DFT results

r2SCAN with a full core hole gives an O atom (neighbours Ga at 1.82 Å (which has 4 O), In at 2.04 Å (5 O), In at 2.26 Å (4 O); 3.21 Å from the defect) at an O vacancy (charge 0; the missing O was bonded to 2 In and 1 Ga; nearest metals In at 1.9 Å, In at 2.0 Å, Ga at 2.9 Å, Zn at 3.9 Å and Zn at 4.0 Å) in amorphous InGaZnO4 of low density (5.53 g/cm³) (1 eV broadening, energy scale calibrated to ZnO's measured peak) (remark: not checked against measurements; a learned potential made the glass) an O K-edge absorption intensity at the top of peak 1 of 3 (as a cross section) of 0.91 Mb, an O K-edge XANES peak height (absolute cross section, 2nd of 3 peaks) of 0.86 Mb and an O K-edge absorption cross section at the 3rd of 3 peaks of 0.38 Mb.
HSE06 + one-dimensional multiphonon theory gives the (S<sub>O</sub> + Vac<sub>O</sub>) complex in β-gallia [C2/m, no. 12] (O sites: CN = 3 to Ga, d<sub>avg</sub> = 1.91 Å, and CN = 3 to Ga, d<sub>avg</sub> = 1.87 Å, M = 1 μB (q = +1), 0 μB (q = 0), metastable at q = +1) (remark: one charge is never the lowest (negative U); the host also self-traps holes; depends on where the coupling is taken; such values missed their lab check badly, and real capture can be far faster) a direct non-radiative multiphonon capture cross-section for holes at 300 K, defect initially in charge state 0 of 4.5e-17 cm², a direct non-radiative multiphonon capture cross-section for holes at 150 K, defect initially in charge state 0 of 2.4e-17 cm², a direct non-radiative multiphonon capture cross-section for holes at 450 K, defect initially in charge state 0 of 9.6e-17 cm², a direct multiphonon rate coefficient for hole capture at T = 300 K into the defect with initial charge q = 0 of 2.7e-10 cm³/s and an E<sub>a</sub> of the hole-capture cross-section σ<sub>p</sub>(T) around 300 K (initial charge state q = 0) of 0.04 eV.
ωB97M(2) with measured sublimation enthalpies predicts that the reaction W((CH3)3CN)2(N(CH3)2)2(g) + 2 AlH3(N(CH3)3)(g) → W(s) + 2 AlH3(g) + 6 CH3NCH2(g) + 3 C2H6(g) (remark: the same calculation in ωB97M-V missed its lab check) has an enthalpy of reaction at 298 K of 8.24 eV.
B3LYP-D4/C-PCM predicts that the third intermediate in the aqueous cleavage of the Si-O bond of SiF3-OZr(OH)3 (a cluster model of a silicate of Zr) by F⁻ (3 further explicit waters, etchant at 1 mol/L, associative path; at this point: adduct) has an internuclear distance of the scissile Si–O bond to the leaving group of 1.841 Å.